DFT results

r2SCAN-L predicts that CsRbCa₂As₂ (space group P4mm) has a median ħω of optical transitions of 3.916 eV.
DFT-r2SCAN predicts that Al₆AsN₅ (space group P31m) has a median ħω of optical transitions of 7.636 eV and a mixing enthalpy with respect to P63mc AlN and P63mc AlAs of 180.6 meV per atom.
TM gives Si₄AsN₃O₂ (space group P1) a median ħω of optical transitions of 7.673 eV.
DFT-HSE06 gives In₂SnSiO₆ (space group P31m) a median ħω of optical transitions of 9.678 eV and a mixing enthalpy with respect to P3̄1m InSiO₃ and P3̄1m InSnO₃ of -17.45 meV per atom.